Relaxed structures from a DFT study of interstitial B at the 1/2⟨110⟩ edge dislocation in Ag (Fm-3m)

They can include metastable forms and reference structures, such as a clean host or a free molecule. Learned potentials proposed many of the starting structures, and made any amorphous part.

The defect in the dipole's cell (Ag744B), relaxed in PBEsol with the first 496 atoms held:
745
Lattice="44.7243 0 0 0.0742 28.0606 2.4825 0 0 9.93" pbc="T T T"
Ag 17.828 1.309 0.727
Ag 5.831 1.37 0.713
Ag 8.823 1.406 0.7
Ag 11.834 1.407 0.698
Ag 14.84 1.382 0.706
Ag 21.371 8.113 0.733
Ag 26.768 0.944 0.816
Ag 23.794 1.052 0.793
Ag 20.813 1.187 0.76
Ag 2.205 8.219 0.763
Ag 18.615 8.267 0.823
Ag 4.942 8.344 0.886
Ag 15.89 8.344 0.969
Ag 7.666 8.354 1.034
Ag 10.408 8.318 1.119
Ag 13.159 8.323 1.093
Ag 7.291 3.689 1.427
Ag 10.323 3.689 1.405
Ag 13.361 3.683 1.412
Ag 16.388 3.652 1.448
Ag 22.384 3.413 1.539
Ag 19.396 3.549 1.497
Ag 4.277 3.631 1.471
Ag 28.517 10.221 1.529
Ag 31.339 10.193 1.513
Ag 34.165 10.188 1.512
Ag 36.99 10.206 1.524
Ag 39.812 10.262 1.542
Ag 28.304 3.215 1.581
Ag 25.353 3.294 1.567
Ag 25.702 10.288 1.553
Ag 22.903 10.407 1.585
Ag 42.62 10.367 1.566
Ag 0.684 10.513 1.605
Ag 20.121 10.562 1.635
Ag 25.831 17.373 1.585
Ag 3.462 10.659 1.667
Ag 6.243 10.733 1.748
Ag 17.342 10.686 1.708
Ag 23.053 17.515 1.652
Ag 20.268 17.665 1.696
Ag 6.171 17.817 1.743
Ag 14.646 17.824 1.748
Ag 17.464 17.769 1.726
Ag 9.02 10.729 1.817
Ag 11.79 10.718 1.832
Ag 14.562 10.723 1.789
Ag 8.997 17.844 1.758
Ag 11.822 17.844 1.761
Ag 8.808 5.973 2.09
Ag 11.844 5.965 2.076
Ag 14.892 5.957 2.115
Ag 17.975 5.896 2.209
Ag 5.738 5.956 2.161
Ag 23.972 5.651 2.331
Ag 44.409 5.737 2.311
Ag 21.005 5.773 2.288
Ag 2.676 5.865 2.253
Ag 32.761 12.556 2.338
Ag 27.299 19.698 2.344
Ag 29.819 5.511 2.363
Ag 32.726 5.492 2.366
Ag 26.904 5.562 2.354
Ag 27.154 12.611 2.386
Ag 29.958 12.569 2.353
Ag 24.356 12.707 2.422
Ag 43.964 12.809 2.443
Ag 7.437 27.154 2.445
Ag 10.408 27.176 2.444
Ag 13.383 27.163 2.445
Ag 21.567 12.853 2.458
Ag 2.026 12.96 2.481
Ag 18.78 12.996 2.5
Ag 4.818 13.067 2.527
Ag 24.57 19.807 2.48
Ag 25.29 26.754 2.535
Ag 22.306 26.885 2.501
Ag 19.326 27.015 2.471
Ag 16.354 27.112 2.452
Ag 7.614 13.105 2.576
Ag 10.404 13.104 2.605
Ag 13.193 13.098 2.594
Ag 15.985 13.076 2.55
Ag 21.801 19.961 2.551
Ag 18.983 20.08 2.573
Ag 7.549 20.188 2.581
Ag 10.413 20.203 2.584
Ag 13.275 20.193 2.583
Ag 16.134 20.155 2.579
Ag 4.34 1.331 3.207
Ag 19.32 1.252 3.226
Ag 7.325 1.394 3.187
Ag 10.328 1.41 3.181
Ag 13.339 1.399 3.183
Ag 16.335 1.353 3.197
Ag 31.307 7.837 3.17
Ag 34.17 7.833 3.171
Ag 25.595 7.933 3.179
Ag 28.447 7.867 3.174
Ag 37.033 7.854 3.174
Ag 39.893 7.911 3.177
Ag 22.768 8.042 3.195
Ag 42.737 8.008 3.181
Ag 0.821 8.142 3.21
Ag 28.582 14.949 3.192
Ag 25.787 15.014 3.243
Ag 28.253 0.907 3.305
Ag 25.282 0.993 3.289
Ag 22.304 1.118 3.26
Ag 19.987 8.192 3.252
Ag 3.578 8.291 3.299
Ag 22.998 15.146 3.287
Ag 20.211 15.298 3.324
Ag 17.251 8.322 3.375
Ag 6.304 8.363 3.445
Ag 3.395 15.386 3.351
Ag 17.415 15.407 3.36
Ag 6.198 15.457 3.383
Ag 9.004 15.478 3.409
Ag 11.808 15.476 3.415
Ag 14.612 15.46 3.395
Ag 20.63 22.358 3.43
Ag 6.052 22.502 3.391
Ag 8.961 22.537 3.387
Ag 11.866 22.54 3.388
Ag 14.774 22.515 3.392
Ag 17.692 22.455 3.404
Ag 14.527 8.338 3.522
Ag 23.609 22.231 3.481
Ag 9.034 8.334 3.572
Ag 11.785 8.315 3.603
Ag 26.657 22.117 3.568
Ag 5.781 3.67 3.93
Ag 8.806 3.692 3.894
Ag 11.843 3.686 3.887
Ag 14.876 3.675 3.91
Ag 23.871 3.349 4.037
Ag 20.892 3.481 4.002
Ag 2.778 3.575 3.977
Ag 17.894 3.609 3.955
Ag 27.108 10.249 4.022
Ag 29.928 10.204 4.002
Ag 32.752 10.188 3.993
Ag 35.578 10.193 3.999
Ag 38.402 10.228 4.015
Ag 24.3 10.341 4.05
Ag 41.218 10.309 4.035
Ag 27.222 17.332 4.026
Ag 26.83 3.249 4.058
Ag 29.776 3.19 4.066
Ag 44.016 10.436 4.065
Ag 21.511 10.482 4.09
Ag 2.073 10.59 4.115
Ag 24.442 17.438 4.104
Ag 18.733 10.634 4.151
Ag 4.852 10.708 4.189
Ag 15.952 10.715 4.233
Ag 21.663 17.594 4.159
Ag 18.868 17.723 4.195
Ag 4.76 17.789 4.216
Ag 7.584 17.835 4.234
Ag 10.41 17.846 4.244
Ag 13.234 17.837 4.239
Ag 16.056 17.802 4.22
Ag 22.225 24.591 4.223
Ag 19.252 24.716 4.192
Ag 7.472 24.844 4.168
Ag 16.298 24.805 4.175
Ag 10.412 24.866 4.168
Ag 13.353 24.854 4.169
Ag 7.633 10.738 4.27
Ag 10.406 10.721 4.314
Ag 13.175 10.72 4.3
Ag 25.218 24.456 4.268
Ag 16.433 5.937 4.64
Ag 7.278 5.972 4.6
Ag 10.327 5.968 4.559
Ag 13.363 5.963 4.571
Ag 19.499 5.839 4.736
Ag 4.199 5.92 4.693
Ag 28.363 5.532 4.842
Ag 31.273 5.498 4.847
Ag 25.441 5.602 4.827
Ag 22.495 5.708 4.795
Ag 1.173 5.801 4.769
Ag 31.359 12.56 4.825
Ag 34.163 12.555 4.823
Ag 28.556 12.584 4.85
Ag 25.754 12.651 4.886
Ag 22.96 12.776 4.922
Ag 0.633 12.886 4.944
Ag 25.937 19.738 4.901
Ag 5.954 27.127 4.931
Ag 14.869 27.143 4.93
Ag 17.839 27.069 4.942
Ag 8.922 27.17 4.926
Ag 11.896 27.174 4.927
Ag 20.174 12.93 4.96
Ag 3.421 13.022 4.986
Ag 17.383 13.045 5.007
Ag 6.216 13.094 5.035
Ag 23.192 19.886 5.006
Ag 20.397 20.026 5.048
Ag 26.782 26.703 5.033
Ag 23.798 26.817 5.001
Ag 20.815 26.952 4.968
Ag 9.01 13.107 5.078
Ag 11.798 13.101 5.087
Ag 14.588 13.092 5.058
Ag 17.561 20.123 5.059
Ag 6.118 20.168 5.062
Ag 8.981 20.199 5.065
Ag 11.844 20.201 5.067
Ag 14.705 20.178 5.064
Ag 20.813 1.187 5.725
Ag 17.828 1.309 5.692
Ag 5.831 1.37 5.678
Ag 8.823 1.406 5.665
Ag 11.834 1.407 5.663
Ag 14.84 1.382 5.671
Ag 29.877 7.848 5.654
Ag 32.739 7.832 5.652
Ag 35.602 7.84 5.655
Ag 27.019 7.895 5.659
Ag 38.464 7.878 5.658
Ag 24.177 7.982 5.667
Ag 41.318 7.954 5.66
Ag 21.371 8.113 5.698
Ag 44.147 8.07 5.673
Ag 2.206 8.219 5.728
Ag 29.979 14.938 5.652
Ag 27.184 14.973 5.7
Ag 24.391 15.073 5.749
Ag 26.768 0.944 5.781
Ag 23.794 1.052 5.758
Ag 18.615 8.267 5.788
Ag 21.605 15.224 5.789
Ag 4.796 15.429 5.849
Ag 18.814 15.36 5.824
Ag 4.942 8.344 5.851
Ag 15.89 8.344 5.934
Ag 16.013 15.44 5.86
Ag 7.601 15.472 5.88
Ag 10.407 15.479 5.898
Ag 13.21 15.471 5.89
Ag 22.113 22.297 5.934
Ag 19.157 22.411 5.897
Ag 7.507 22.523 5.871
Ag 10.414 22.542 5.87
Ag 13.32 22.531 5.872
Ag 16.231 22.489 5.879
Ag 7.666 8.354 5.999
Ag 25.123 22.168 6.002
Ag 10.408 8.318 6.084
Ag 13.159 8.323 6.058
Ag 4.277 3.631 6.436
Ag 7.291 3.689 6.392
Ag 10.324 3.689 6.37
Ag 13.361 3.683 6.378
Ag 16.388 3.652 6.413
Ag 28.304 3.215 6.546
Ag 25.353 3.294 6.532
Ag 22.384 3.413 6.504
Ag 19.396 3.549 6.462
Ag 28.517 10.221 6.494
Ag 31.34 10.193 6.478
Ag 34.165 10.188 6.477
Ag 36.99 10.206 6.489
Ag 25.702 10.289 6.518
Ag 39.812 10.262 6.507
Ag 42.62 10.367 6.531
Ag 28.612 17.314 6.467
Ag 25.831 17.373 6.55
Ag 22.903 10.407 6.55
Ag 0.684 10.512 6.57
Ag 20.121 10.562 6.6
Ag 3.462 10.659 6.632
Ag 23.053 17.515 6.617
Ag 8.942 24.859 6.65
Ag 6.243 10.733 6.713
Ag 17.343 10.687 6.673
Ag 20.268 17.665 6.661
Ag 6.171 17.817 6.708
Ag 8.997 17.844 6.723
Ag 11.822 17.844 6.725
Ag 14.646 17.824 6.713
Ag 17.464 17.769 6.691
Ag 23.719 24.522 6.727
Ag 20.736 24.657 6.689
Ag 6.001 24.819 6.653
Ag 14.825 24.834 6.654
Ag 17.773 24.765 6.664
Ag 11.883 24.864 6.651
Ag 9.02 10.73 6.781
Ag 11.79 10.718 6.797
Ag 14.563 10.723 6.754
Ag 26.722 24.403 6.775
Ag 11.843 5.965 7.041
Ag 5.738 5.956 7.126
Ag 8.807 5.973 7.055
Ag 14.893 5.957 7.08
Ag 2.676 5.865 7.218
Ag 17.974 5.896 7.174
Ag 29.819 5.511 7.328
Ag 32.726 5.492 7.331
Ag 26.904 5.562 7.319
Ag 23.972 5.651 7.296
Ag 44.409 5.737 7.276
Ag 21.005 5.773 7.252
Ag 29.958 12.569 7.318
Ag 32.761 12.556 7.303
Ag 27.299 19.698 7.309
Ag 27.154 12.611 7.351
Ag 24.356 12.707 7.386
Ag 43.964 12.809 7.408
Ag 21.567 12.853 7.423
Ag 2.026 12.96 7.446
Ag 24.57 19.807 7.445
Ag 19.326 27.015 7.436
Ag 16.354 27.112 7.416
Ag 7.437 27.154 7.41
Ag 10.408 27.176 7.409
Ag 13.383 27.163 7.411
Ag 18.78 12.996 7.465
Ag 4.818 13.067 7.492
Ag 7.614 13.105 7.541
Ag 15.985 13.076 7.515
Ag 21.801 19.961 7.516
Ag 18.983 20.08 7.538
Ag 7.549 20.188 7.546
Ag 10.413 20.203 7.549
Ag 13.275 20.193 7.548
Ag 16.134 20.155 7.544
Ag 25.29 26.754 7.5
Ag 22.306 26.885 7.466
Ag 10.404 13.104 7.57
Ag 13.192 13.098 7.559
Ag 10.327 1.41 8.146
Ag 13.339 1.398 8.148
Ag 31.307 7.837 8.135
Ag 34.17 7.833 8.136
Ag 25.595 7.933 8.144
Ag 28.447 7.867 8.139
Ag 37.033 7.854 8.139
Ag 39.893 7.911 8.141
Ag 42.737 8.008 8.146
Ag 22.304 1.118 8.225
Ag 4.34 1.331 8.172
Ag 19.32 1.252 8.191
Ag 7.325 1.394 8.152
Ag 16.335 1.353 8.162
Ag 22.768 8.043 8.16
Ag 0.821 8.142 8.175
Ag 19.987 8.192 8.217
Ag 28.582 14.949 8.157
Ag 25.787 15.014 8.208
Ag 28.253 0.907 8.27
Ag 25.282 0.993 8.254
Ag 3.578 8.291 8.264
Ag 17.251 8.322 8.34
Ag 22.998 15.146 8.252
Ag 20.211 15.298 8.289
Ag 3.395 15.386 8.316
Ag 17.414 15.407 8.325
Ag 6.198 15.457 8.348
Ag 6.304 8.363 8.41
Ag 9.004 15.478 8.374
Ag 11.808 15.476 8.38
Ag 14.612 15.46 8.36
Ag 23.609 22.231 8.445
Ag 20.63 22.358 8.395
Ag 6.052 22.502 8.356
Ag 8.961 22.537 8.352
Ag 11.866 22.54 8.353
Ag 14.774 22.515 8.357
Ag 17.692 22.455 8.369
Ag 9.034 8.333 8.537
Ag 14.527 8.338 8.487
Ag 26.657 22.117 8.533
Ag 11.785 8.315 8.568
Ag 2.778 3.575 8.942
Ag 17.894 3.609 8.92
Ag 5.782 3.67 8.895
Ag 8.805 3.692 8.86
Ag 11.843 3.686 8.852
Ag 14.877 3.675 8.874
Ag 26.83 3.249 9.023
Ag 29.776 3.19 9.031
Ag 23.871 3.349 9.002
Ag 20.893 3.481 8.967
Ag 27.108 10.249 8.987
Ag 29.928 10.204 8.967
Ag 32.752 10.188 8.958
Ag 35.578 10.193 8.964
Ag 38.402 10.228 8.98
Ag 24.3 10.341 9.015
Ag 41.218 10.309 9
Ag 44.016 10.436 9.03
Ag 27.222 17.332 8.99
Ag 21.51 10.483 9.055
Ag 2.073 10.59 9.08
Ag 18.732 10.634 9.116
Ag 24.442 17.438 9.068
Ag 21.663 17.594 9.123
Ag 7.472 24.844 9.133
Ag 16.298 24.805 9.14
Ag 10.413 24.866 9.133
Ag 13.353 24.854 9.134
Ag 4.852 10.708 9.154
Ag 7.633 10.737 9.235
Ag 15.952 10.715 9.198
Ag 18.868 17.723 9.159
Ag 4.761 17.789 9.18
Ag 7.584 17.835 9.198
Ag 10.41 17.847 9.208
Ag 13.234 17.837 9.203
Ag 16.056 17.802 9.184
Ag 25.218 24.456 9.233
Ag 22.225 24.591 9.188
Ag 19.252 24.716 9.157
Ag 10.405 10.721 9.279
Ag 13.175 10.721 9.265
Ag 10.328 5.968 9.524
Ag 13.363 5.963 9.535
Ag 16.434 5.937 9.606
Ag 7.278 5.973 9.566
Ag 1.173 5.801 9.734
Ag 19.5 5.839 9.701
Ag 4.199 5.92 9.658
Ag 28.363 5.532 9.807
Ag 31.273 5.498 9.812
Ag 25.441 5.602 9.792
Ag 22.495 5.708 9.76
Ag 28.556 12.584 9.816
Ag 31.36 12.56 9.79
Ag 34.163 12.555 9.788
Ag 25.754 12.651 9.851
Ag 22.961 12.776 9.887
Ag 0.633 12.886 9.909
Ag 20.174 12.93 9.925
Ag 25.937 19.739 9.865
Ag 20.815 26.952 9.932
Ag 5.954 27.127 9.895
Ag 14.869 27.143 9.894
Ag 17.839 27.069 9.906
Ag 8.921 27.17 9.89
Ag 11.896 27.174 9.892
Ag 3.421 13.022 9.951
Ag 17.383 13.045 9.972
Ag 6.216 13.094 10
Ag 9.01 13.106 10.043
Ag 14.588 13.092 10.023
Ag 23.192 19.886 9.97
Ag 20.397 20.026 10.012
Ag 17.561 20.123 10.023
Ag 6.118 20.168 10.026
Ag 8.981 20.199 10.029
Ag 11.844 20.201 10.031
Ag 14.705 20.178 10.028
Ag 26.782 26.703 9.997
Ag 23.798 26.817 9.965
Ag 11.798 13.101 10.052
Ag 29.877 7.848 10.619
Ag 32.739 7.832 10.617
Ag 35.602 7.84 10.62
Ag 27.019 7.895 10.624
Ag 38.464 7.878 10.623
Ag 24.177 7.982 10.632
Ag 41.318 7.954 10.625
Ag 44.147 8.07 10.638
Ag 29.979 14.938 10.616
Ag 27.184 14.973 10.664
Ag 24.391 15.073 10.713
Ag 21.605 15.224 10.753
Ag 4.796 15.429 10.813
Ag 16.014 15.439 10.824
Ag 18.814 15.36 10.788
Ag 7.601 15.472 10.844
Ag 7.507 22.523 10.835
Ag 10.414 22.542 10.834
Ag 13.32 22.531 10.836
Ag 16.231 22.489 10.843
Ag 10.406 15.479 10.862
Ag 13.21 15.471 10.854
Ag 22.113 22.297 10.898
Ag 19.158 22.411 10.861
Ag 25.123 22.168 10.966
Ag 28.612 17.314 11.432
Ag 6.002 24.819 11.617
Ag 14.825 24.834 11.618
Ag 17.773 24.765 11.628
Ag 8.943 24.859 11.614
Ag 11.883 24.864 11.615
Ag 26.722 24.403 11.739
Ag 23.719 24.522 11.691
Ag 20.736 24.657 11.653
Ag 2.853 1.28 0.74
Ag 29.733 0.885 0.827
Ag 32.701 0.869 0.831
Ag 35.671 0.888 0.826
Ag 38.649 0.93 0.812
Ag 41.625 1.033 0.797
Ag 44.598 1.153 0.772
Ag 43.032 3.382 1.549
Ag 1.284 3.511 1.516
Ag 31.244 3.179 1.586
Ag 34.185 3.178 1.586
Ag 37.129 3.205 1.582
Ag 40.072 3.273 1.571
Ag 39.716 17.331 1.584
Ag 42.495 17.466 1.652
Ag 0.552 17.63 1.694
Ag 3.354 17.747 1.722
Ag 32.772 19.712 2.148
Ag 30.026 19.696 2.209
Ag 35.529 19.71 2.189
Ag 41.463 5.626 2.343
Ag 35.566 12.559 2.349
Ag 38.263 19.666 2.336
Ag 35.633 5.504 2.365
Ag 38.543 5.546 2.361
Ag 38.371 12.586 2.379
Ag 41.173 12.669 2.411
Ag 40.998 19.747 2.495
Ag 40.289 26.753 2.544
Ag 43.26 26.857 2.504
Ag 1.509 26.985 2.48
Ag 4.475 27.091 2.456
Ag 43.759 19.924 2.553
Ag 1.847 20.051 2.57
Ag 4.691 20.138 2.575
Ag 31.263 26.638 2.576
Ag 34.26 26.643 2.574
Ag 28.271 26.668 2.563
Ag 37.25 26.682 2.573
Ag 34.161 14.926 3.15
Ag 1.363 1.219 3.239
Ag 31.373 14.932 3.152
Ag 36.954 14.933 3.186
Ag 39.75 14.979 3.238
Ag 31.218 0.872 3.312
Ag 34.194 0.866 3.311
Ag 37.169 0.887 3.296
Ag 40.13 0.962 3.283
Ag 43.108 1.087 3.269
Ag 42.541 15.101 3.282
Ag 0.602 15.259 3.317
Ag 0.221 22.325 3.428
Ag 3.145 22.43 3.401
Ag 41.987 22.189 3.475
Ag 29.719 22.07 3.648
Ag 38.878 22.091 3.596
Ag 32.741 22.065 3.68
Ag 35.745 22.063 3.69
Ag 30 17.308 3.95
Ag 32.769 17.31 3.917
Ag 35.54 17.298 3.94
Ag 41.546 3.319 4.042
Ag 44.516 3.443 4.016
Ag 38.323 17.303 4.024
Ag 32.717 3.171 4.068
Ag 35.661 3.181 4.065
Ag 38.599 3.226 4.061
Ag 41.105 17.391 4.108
Ag 43.882 17.556 4.158
Ag 1.951 17.693 4.192
Ag 43.351 24.56 4.223
Ag 1.588 24.687 4.196
Ag 4.533 24.785 4.175
Ag 28.224 24.371 4.316
Ag 31.239 24.352 4.347
Ag 34.252 24.353 4.349
Ag 37.28 24.353 4.348
Ag 40.373 24.432 4.292
Ag 31.394 19.709 4.649
Ag 34.144 19.702 4.638
Ag 36.884 19.668 4.725
Ag 34.18 5.494 4.848
Ag 37.087 5.52 4.846
Ag 40 5.581 4.835
Ag 42.931 5.678 4.811
Ag 36.968 12.565 4.844
Ag 28.66 19.687 4.754
Ag 39.774 12.618 4.877
Ag 42.571 12.731 4.908
Ag 39.614 19.702 4.893
Ag 2.992 27.042 4.949
Ag 42.366 19.844 5.013
Ag 0.434 19.991 5.048
Ag 35.763 26.641 5.047
Ag 38.776 26.668 5.014
Ag 41.776 26.794 5.002
Ag 44.747 26.921 4.976
Ag 3.267 20.099 5.056
Ag 29.766 26.647 5.055
Ag 32.763 26.635 5.061
Ag 32.766 14.928 5.628
Ag 35.554 14.918 5.644
Ag 44.594 1.151 5.737
Ag 2.852 1.28 5.705
Ag 38.352 14.937 5.693
Ag 41.149 15.025 5.744
Ag 29.735 0.884 5.793
Ag 32.71 0.861 5.792
Ag 35.685 0.874 5.784
Ag 38.649 0.914 5.779
Ag 41.614 1.023 5.757
Ag 43.934 15.182 5.781
Ag 1.998 15.328 5.817
Ag 40.497 22.127 5.948
Ag 43.476 22.26 5.924
Ag 1.686 22.381 5.894
Ag 4.6 22.47 5.877
Ag 37.308 22.047 6.095
Ag 28.191 22.084 6.095
Ag 31.236 22.066 6.152
Ag 34.247 22.057 6.164
Ag 31.385 17.311 6.411
Ag 34.152 17.302 6.405
Ag 31.247 3.177 6.549
Ag 34.189 3.173 6.549
Ag 37.13 3.201 6.545
Ag 40.07 3.27 6.534
Ag 43.027 3.379 6.513
Ag 1.282 3.51 6.48
Ag 36.922 17.271 6.452
Ag 39.716 17.32 6.544
Ag 42.492 17.474 6.618
Ag 0.551 17.629 6.659
Ag 3.354 17.746 6.687
Ag 38.836 24.364 6.75
Ag 41.871 24.493 6.723
Ag 0.112 24.626 6.69
Ag 3.063 24.74 6.667
Ag 32.749 24.349 6.832
Ag 35.768 24.339 6.804
Ag 29.731 24.356 6.819
Ag 32.769 19.712 7.115
Ag 30.025 19.697 7.175
Ag 35.516 19.684 7.151
Ag 35.633 5.504 7.329
Ag 38.542 5.546 7.325
Ag 41.462 5.626 7.307
Ag 35.565 12.555 7.315
Ag 38.371 12.583 7.343
Ag 38.232 19.609 7.271
Ag 41.174 12.667 7.376
Ag 40.971 19.766 7.44
Ag 1.508 26.984 7.446
Ag 4.474 27.091 7.421
Ag 43.749 19.922 7.519
Ag 1.845 20.049 7.535
Ag 4.691 20.138 7.541
Ag 31.266 26.635 7.542
Ag 34.275 26.627 7.536
Ag 37.276 26.645 7.505
Ag 28.272 26.668 7.529
Ag 40.27 26.723 7.484
Ag 43.257 26.853 7.473
Ag 31.374 14.934 8.119
Ag 34.162 14.926 8.116
Ag 40.13 0.966 8.249
Ag 43.106 1.087 8.23
Ag 1.362 1.219 8.204
Ag 36.953 14.925 8.151
Ag 39.751 14.973 8.204
Ag 42.541 15.102 8.246
Ag 31.22 0.87 8.275
Ag 34.192 0.87 8.274
Ag 37.167 0.893 8.263
Ag 0.603 15.258 8.282
Ag 38.985 21.987 8.373
Ag 42.006 22.183 8.417
Ag 0.219 22.323 8.392
Ag 3.142 22.429 8.366
Ag 35.763 22.044 8.615
Ag 29.722 22.07 8.614
Ag 32.746 22.065 8.644
Ag 30.001 17.308 8.915
Ag 32.773 17.315 8.885
Ag 35.543 17.298 8.906
Ag 32.716 3.174 9.033
Ag 35.659 3.186 9.03
Ag 38.599 3.233 9.024
Ag 41.546 3.322 9.007
Ag 44.516 3.444 8.981
Ag 38.322 17.291 8.987
Ag 41.106 17.392 9.067
Ag 43.884 17.554 9.123
Ag 4.534 24.784 9.141
Ag 1.951 17.693 9.157
Ag 37.239 24.365 9.238
Ag 40.392 24.432 9.202
Ag 43.353 24.562 9.191
Ag 1.588 24.687 9.16
Ag 34.262 24.348 9.31
Ag 28.224 24.37 9.282
Ag 31.242 24.351 9.311
Ag 31.398 19.709 9.615
Ag 34.153 19.713 9.603
Ag 28.661 19.687 9.719
Ag 36.895 19.666 9.697
Ag 34.18 5.496 9.813
Ag 37.087 5.522 9.811
Ag 40 5.583 9.801
Ag 42.931 5.678 9.776
Ag 36.968 12.566 9.81
Ag 39.773 12.618 9.843
Ag 42.57 12.732 9.873
Ag 39.619 19.674 9.863
Ag 44.75 26.922 9.941
Ag 2.993 27.042 9.915
Ag 42.365 19.843 9.978
Ag 0.436 19.99 10.011
Ag 3.267 20.099 10.02
Ag 29.767 26.646 10.019
Ag 32.765 26.632 10.023
Ag 35.765 26.647 10.01
Ag 38.771 26.669 9.997
Ag 41.767 26.792 9.961
B 38.822 23.177 10.15
Ag 32.769 14.932 10.594
Ag 35.558 14.929 10.612
Ag 38.351 14.943 10.661
Ag 41.147 15.029 10.708
Ag 43.934 15.179 10.746
Ag 1.998 15.329 10.782
Ag 4.601 22.47 10.841
Ag 43.475 22.26 10.895
Ag 1.685 22.381 10.86
Ag 40.524 22.085 10.982
Ag 37.217 22.042 11.142
Ag 28.191 22.084 11.059
Ag 31.238 22.066 11.118
Ag 34.241 22.068 11.127
Ag 31.387 17.311 11.374
Ag 34.16 17.314 11.372
Ag 36.933 17.299 11.426
Ag 3.061 24.741 11.632
Ag 41.858 24.499 11.702
Ag 0.107 24.626 11.656
Ag 29.733 24.356 11.782
Ag 32.751 24.354 11.798
Ag 35.757 24.368 11.804
Ag 38.812 24.447 11.877
